## Ni3 Sn4 in C2/m, (110) surface plane, 7.8 Å thick
DFT-LDA results
work function: 4.68 eV

## O2 Zr1 in P4_2/nmc, antimony at the zirconium position (Sb_{Zr}), 1-in-8 replacement
DFT (PBEsol) results
net spin moment of the cell: 1 μB
largest spin moment on one atom: 0.231 μB